Calculated properties

Formula, Space group, Case, Method, Remark, Formation energy per atom [eV per atom]
AlZn5Y6, Cmmm, -, PET-OMAD-S (machine-learned potential), -, -0.38
MoNbS3Se, Pm, "freestanding sheet, 1 layer thick", DFT (LDA), doubtful: it includes the strain energy of another functional's geometry, -0.98
AuTlThSeS2, Cmcm, -, PET-OMat-S (machine-learned potential), -, -1.10
AgYSe2, P-421m, -, DFT (LDA), doubtful: it includes the strain energy of another functional's geometry, -1.25